DFT results

Al4Zr2C5 (C2/m), Li substituting for Al (site 2 of 2), 1 in 12; PET-OMat-S (machine-learned potential); ΔE<sub>sub</sub>: 2.40 eV